[r²SCAN+rVV10] C₄H₆O₃ [P2₁/c]: C46 = -1.8 GPa
[r2SCAN] SrAg₄Ga [Cmmm]: bulk modulus B = 70 GPa
[r2SCAN] TaNiIr [Cmcm]: density of states at the Fermi energy including spin-orbit interaction = 0.54 per eV per atom, E_coh (SOC) = 6.67 eV per atom
[r2SCAN] Ho₂Al [Pnma]: Fermi-level DOS projected onto Ho 5d orbitals (per eV per Ho atom) = 0.83, Fermi-level DOS projected onto Al 3p orbitals (per eV per Al atom) = 0.33
[r2SCAN] Zr₆RhBi [Pm-3]: interband contribution to ε_2 at 3 eV = 10, interband contribution to ε_2 at 5 eV = 8.4
[r²SCAN+U] K₃HgNi₂F₉ [P-3m1]: mean atomic volume = 14.6 Å³/atom
[r2SCAN] ZrHg [P4/mmm]: highest spin moment in any atom-centred sphere = 0.50 μ_B
[r²SCAN+rVV10] Ca₃MgP [P2₁/m]: C44 = 28.0 GPa, C55 = 21.4 GPa, C66 = 14.8 GPa, C15 = 2.0 GPa, C25 = -0.8 GPa, C35 = -0.5 GPa
[r²SCAN+U] LuYCr₂O₈ [F222]: electron effective mass for density of states calculations = 5.4 m0, effective density of states in the conduction band at room temperature = 3.1e+20 per cm³, energy offset of the next same-spin conduction band = 0.28 eV, ΔE from CBM to opposite-spin CBM = 0.66 eV, effective mass (holes) = 4.8 m0, hole density-of-states effective mass = 5.8 m0
[r2SCAN] ordered CaSn₀.₅Ge₀.₅N₂ [Pmn2₁]: a-axis hole mass m_h,a = 1.7 m0, hole effective mass along the b axis = 6.4 m0, m_h* (∥ c) = 8.9 m0
[r2SCAN] antiperovskite Gd₃AlC, 155Gd Mössbauer spectrum: Gd isomer shift relative to the SmPd₃ source = 0.33 mm/s, eQV_zz(Gd) = -19.02 mm/s, electric field gradient V_zz at Gd = -43.2 ×10²¹ V/m², EFG asymmetry parameter η at the Gd site = 0.01
[r²SCAN+U] NaMnCrF6 [P321]: electron effective mass for density of states calculations = 19 m0, effective density of states in the conduction band at room temperature = 2.1e+21 per cm³, energy offset of the next same-spin conduction band = 0.00 eV, ΔE from CBM to opposite-spin CBM = 0.19 eV, effective mass (holes) = 22 m0, hole density-of-states effective mass = 9.8 m0
[r2SCAN] Ca₅Pt₂ [C2/c]: elastic shear modulus = 18.4 GPa, Young modulus = 47.5 GPa, ν = 0.29, volumetric mass density = 4.82 g/cm³, inverse volume compressibility = 37.9 GPa, universal anisotropy index A^U = 0.45
[r2SCAN] Sr₂Pt₃In₄ [P-62m]: density of states at the Fermi energy including spin-orbit interaction = 0.42 per eV per atom
[r2SCAN] PdAuZnAl [F-43m]: ratio of absorption cross-section to particle volume for a small sphere suspended in water at wavelengths of 400 to 700 nm = 29 μm²/μm³, ratio of absorption cross-section to particle volume for a small sphere suspended in water at wavelengths of 700 to 1350 nm = 0.75 μm²/μm³
[r²SCAN+rVV10] C12H12CdN10O2 [P21/c]: average electron effective mass = 5.70 m0
[r2SCAN] Ca₅Ni₃ [I4/mcm]: 3d orbital population per Ni atom (occupied states) = 9.2, occupied Ni 3d band center relative to the Fermi level = -1.29 eV
[r2SCAN] CaU₃P₄ [Cmmm]: average imaginary part of the interband relative permittivity (800–2500 nm) = 13
[HSE06] BaIn₂TiF₈ [P2/m]: theoretical energy gap = 2.41 eV
[r2SCAN] Ta₄CoCu [P4/mcc]: average Bader charge of Ta = 0.62 e, average Bader charge of Co = -1.37 e, average Bader charge of Cu = -1.13 e
[r2SCAN] LaYBiO₂ [I4mm]: wavelength of the reflectance dip = 550 nm, reflectance at the dip minimum = 11 %
[r²SCAN+U] Tl₂VF₆ [Immm]: a-axis hole mass m_h,a = 3.4 m0, m_h* (∥ c) = 32 m0, hole effective mass along the b axis = 38 m0
[r2SCAN] Mn₂CoGe [P4/mmm]: ratio of absorption cross-section to particle volume for a small sphere suspended in water at wavelengths of 400 to 700 nm = 15 μm²/μm³, ratio of absorption cross-section to particle volume for a small sphere suspended in water at wavelengths of 700 to 1350 nm = 6.2 μm²/μm³
[r²SCAN+U] Mg3Ni3PtO8 [R-3m]: m_n* parallel to the (001) plane = 0.90 m0, electron effective mass along the c axis = 0.89 m0
[r²SCAN shifted to the HSE06 gap] NaAg₂GaF₈ [C2/m]: long-wavelength refractive index = 1.64, ion-clamped dielectric constant = 2.69, n at 589 nm = 1.72, long-wavelength Δn = 0.223, birefringence at 589 nm = 0.282, Abbe number V_d = 6.6
[r²SCAN+rVV10 shifted to the HSE06 gap] Rb₄Au₆S₅ [P-62c]: theoretical excess of the optical onset over the energy gap = 0.58 eV, direct-transition absorption onset at α = 10 × 10⁴ cm⁻¹ = 3.54 eV, linear absorption coefficient (direct transitions, 589 nm) = 0.00 per μm, η_max of an ideal 0.5 μm thick solar cell (direct transitions only) = 5.6 %
[r2SCAN] CaZnOS [P6₃mc]: C11 = 139 GPa, C12 = 57.8 GPa, C13 = 51.4 GPa, C33 = 111 GPa, C44 = 36.4 GPa
[r²SCAN shifted to the HSE06 gap] Ag₂CuZnF₆ [P2₁/c]: n(589 nm) at 48° from c = 1.65, real part of the refractive index at 589 nm with the electric field 26° off the b axis = 1.69, n (λ = 589 nm, E at 30° to a) = 1.70
[r²SCAN+rVV10] C₂₆H₁₈N₆PtS₄ [P-1]: average Bader charge of Pt = 0.24 e, average Bader charge of C = 0.22 e, average Bader charge of N = -1.29 e, average Bader charge of H = 0.11 e, average Bader charge of S = -0.06 e
[r2SCAN] SrNiIrGe₂ [I-4m2]: electric field gradient V_zz at Sr = -3.78 ×10²¹ V/m², EFG asymmetry parameter η at the Sr site = 0.00, magnitude of the Sr quadrupole coupling constant = 27.9 MHz, highest-frequency Sr NQR line = 4.64 MHz, electric field gradient V_zz at Ni = -2.91 ×10²¹ V/m², EFG asymmetry parameter η at the Ni site = 0.00
[r2SCAN] Pd2Ag5Al [Pbam]: plasma frequency ω_p = 5.23 eV, rms Fermi velocity ⟨v_F²⟩^(1/2) = 7.79 ×10⁵ m/s, resistivity–mean free path product (ρλ) = 15.1 ×10⁻¹⁶ Ω m², lowest plasma frequency ω_p = 4.55 eV, maximum plasma energy ħω_p = 5.79 eV, ρ_0λ along the best axis = 12.8 ×10⁻¹⁶ Ω m²
[r2SCAN] MgAg₂Zn₁₀ [Fmmm]: DOS at the Fermi level = 0.25 per eV per atom